Computed values

| compound | symmetry | case | theory | remark | result |
|---|---|---|---|---|---|
| SrNi3Ge2(11-20) | P6_3/mmc | ISPIN = 1 | DFT (r2SCAN) | - | work function 3.66 eV |
| TiIrZn(10-10) | P6_3/mmc | - | DFT (r2SCAN) | - | work function 3.11 eV |
| WPt2(110) | Immm | - | DFT (r2SCAN) | - | work function 5.33 eV |
| Pb16Zr12Ti3OsO48(110) | P1 | - | DFT (r2SCAN) | perhaps lowered by a distortion | surface energy 1.07 J/m² |
| Zr5AsS4 | Immm | - | DFT (r2SCAN) | - | density 5.94 g/cm³; energy above competing phases 260 meV/atom; cohesive energy 5.81 eV/atom; states at Fermi level 0.56 per eV per atom |
| CsCl-type VMn | - | - | DFT (r2SCAN) | - | formation energy -0.22 eV per atom |
| Ta7S12 | C2/m | - | r²SCAN+D4 | - | formation energy -1.25 eV per atom |
| Y4Ga2O | I4/mmm | - | r²SCAN+rVV10 | - | density 5.31 g/cm³; energy above competing phases 66 meV/atom; cohesive energy 5.10 eV/atom; states at Fermi level 0.27 per eV per atom |